At the HISS level, lithium at the hafnium position in monoclinic HfO₂ (P2₁/c) (net magnetization 0 μB (q = -1), 1 μB (q = -2), metastable geometry for q = -2) (remark: one charge is never the lowest (negative U); one vibration describes it poorly; such values missed their lab check) shows an effective phonon energy ħΩ in charge state -1, along the -1/-2 configuration coordinate of 98 meV and an effective phonon energy ħΩ in charge state -2, along the -1/-2 configuration coordinate of 37 meV. According to r2SCAN, the Frank partial of interstitial type in InAs (F-43m) (Burgers vector 1/3⟨111⟩, line along ⟨110⟩, fault plane (111), lowest core structure found, dipole array with cores 22 Å apart) (remark: not checked against measurements) has a min. ΔV_Voronoi/V_bulk, In core of -9.2 % and a most positive relative deviation of an atom's Voronoi cell volume from its bulk value at the In core of 9.6 %. At the r2SCAN on r2SCAN+rVV10 geometries level, a C atom (bonded to 2 O and C) of intact adsorbed EtCOOH on bare TiN(100) (coverage 0.86 per nm²) (remark: at best metastable, as a reacted form is lower) shows a ground-state Bader charge of C of 1.59 e, a C Bader charge (core-hole state, incl. hole charge) of 0.30 e and a screening electrons gained by the adsorbate with the core hole (Bader count, which overstates charge transfer) of 1.10. According to r2SCAN, an interstitial O₂ molecule in 1:2:1 amorphous In-Ga-Zn oxide (ratio In:Ga:Zn) (charge 0, as a triplet O2 molecule, with O bonded to In at 2.59 Å, and O bonded to In at 2.45 Å) (remark: a learned potential made the glass) has a r(O–O) of 1.217 Å, a highest harmonic frequency from a partial Hessian of the defect atoms only of 1473 cm^-1 and a mean Bader charge on those oxygen atoms of -0.07 e. At the HSE06 (partly with r2SCAN force constants) + T-matrix level, hafnium at the gallium position in gallium arsenide GaAs (net charge +1 e) (remark: not checked against measurements; the defect's scattering is probably a little low; a weak resonance can come from the cell's size; from a small supercell, whose images affect the defect strongly) shows a resonant frequency of phonon–defect scattering of 1.7 THz. According to PBE0-D3(BJ)/SMD//B3LYP-D4 with 12 explicit outer waters, the aqueous equilibrium [In(H2O)6]³⁺ + SO3²⁻ ⇌ [In(SO3)(H2O)5]⁺ + H2O (ligand, in any protonation state: sulfite) (remark: the same calculation in ωB97M-V/SMD missed its lab check; the method's mean absolute error on like measurements is 2.2 log units) has a lg K for complex formation at 25 °C of 7.7. At the r2SCAN level, gold at the zinc position in zinc oxide ZnO (net charge -1 e) shows an average partial charge from Bader analysis of 2 oxygen atoms 2.1 Å away from the defect center of -1.15 e, an average partial charge from Bader analysis of 2 oxygen atoms 2.7 Å away from the defect center of -1.25 e, an atoms-in-molecules (AIM) charge of one zinc atom 2.7 Å from the defect's center of 1.27 e, an average partial charge from Bader analysis of 3 zinc atoms 2.8 Å away from the defect center of 1.27 e, an atoms-in-molecules (AIM) charge of one oxygen atom 3.0 Å from the defect's center of -1.26 e and an atoms-in-molecules (AIM) charge of one oxygen atom 3.1 Å from the defect's center of -1.27 e. According to r2SCAN+rVV10, the reaction MoOCl4 → MoCl4* + O* at a full inhibitor layer of butanal (bound by butanal → C4H7O* + ½ H2; 5.9 per nm²) on Mo (110), bare (1.54 nm² supercell) (remark: not checked against measurements; a product has no bond to the surface, and might desorb) has a ΔE, separated reactants → adsorbed products of -1.98 eV. At the LAK on r2SCAN geometries level, an O atom (bonded to 2 In and 1 Ga; 3.22 Å from the defect) at an O vacancy (charge 0; the missing O was bonded to 2 In and 1 Ga; nearest metals Ga at 1.6 Å, In at 1.7 Å, In at 2.5 Å, In at 3.5 Å and In at 3.5 Å) in amorphous InGaZnO₄ generated with a cooling rate of 270 K/ps (remark: such values missed their lab check; a learned potential made the glass; the sign means little, as η is near 1) shows a C_Q (e²qQ/h) of ¹⁷O of 5.88 MHz. At the r2SCAN+rVV10 level, the reaction Al-N + H2O → Al-OH + H-N of one molecule with one Al-N bond in AlN in non-crystalline form (at one 1.86 Å bond picked for a low product, with the attacked Al bonded to 4 N, and the leaving N to 4 Al at angles of 94°, 101° and 139° to the bond) (remark: a learned potential made the glass) shows a calculated zone-center band gap of the bare supercell before adding the molecule of 2.92 eV. According to r2SCAN-D4//ωB97X-D3(BJ), the electron-attachment-induced cleavage of vapor-phase TaF₃(NH₂) into neutral TaF₂(NH₂) and the atomic fluorine anion (remark: not checked against measurements) has a 0 K thermochemical limit for the reaction of 2.74 eV. At the LAK on r2SCAN geometries level, an O atom (bonded to 1 In, 1 Ga and 1 Zn; to 1 In, 1 Ga and 3 Zn without the defect; 2.89 Å from the defect) at an O vacancy (charge +2; the missing O was bonded to 2 In and 2 Zn; nearest metals Zn at 1.7 Å, In at 2.6 Å, Ga at 3.0 Å, Zn at 3.1 Å and Zn at 3.2 Å) in amorphous indium gallium zinc oxide with an atomic ratio of In:Ga:Zn = 1:1:2 (remark: such values missed their lab check; a learned potential made the glass; includes a lasting rearrangement of the glass) shows a C_Q (e²qQ/h) of ¹⁷O of 3.42 MHz. At the r2SCAN+rVV10 level, HfO₂ in the polar orthorhombic Pca2_1 structure with La replacing 12.5% and Ti replacing 6.25% of the cations, charge-balanced by vacancies on 3.12% of the O sites (zero stress, single Hf₂₆La₄Ti₂O₆₂ SQS cell, homogeneous polarization switching with polar and spacer layers interchanged) (remark: the polar phase is strongly distorted) shows a mean anion displacement relative to the cations of 0.414 Å and an effective charge of an anion over its travel of -1.97 e. At the LAK on r2SCAN geometries level, an O atom (bonded to 3 In and 1 Zn; 3.49 Å from the defect) at an O vacancy holding two H (charge +2; as one H on metal and a hydroxyl; the missing O was bonded to 2 In and 2 Zn; nearest metals Zn at 1.9 Å, In at 2.2 Å, In at 2.2 Å, Zn at 2.6 Å and Zn at 3.5 Å) in amorphous indium gallium zinc oxide with an atomic ratio of In:Ga:Zn = 2:1:1 (remark: such values missed their lab check; a learned potential made the glass) shows a C_Q (e²qQ/h) of ¹⁷O of -2.63 MHz. At the HSE06 ΔSCF on r2SCAN geometries level, an O atom (neighbours Ga at 1.84 Å (which has 4 O), Ga at 1.85 Å (4 O), Ga at 1.88 Å (4 O); 3.72 Å from the defect) at an O vacancy holding one H (charge +1; as H on metal; the missing O was bonded to 3 Ga; nearest metals Ga at 1.7 Å, Ga at 1.9 Å, Ga at 2.1 Å, Ga at 3.3 Å and Ga at 3.4 Å) in am-Ga₂O₃ (remark: not checked against measurements; a learned potential made the glass; without the cell's charged background, about 0.2 eV higher per unit of positive charge) shows a ΔEB(O 1s) with respect to the pristine-film O average of 0.66 eV. According to r2SCAN, the Σ13 (320)[001] symmetric tilt grain boundary in β-Sn (remark: r2SCAN puts another bulk phase lower; may depend on the cell's size) has a radius of the largest sphere that contains no nucleus of 2.58 Å.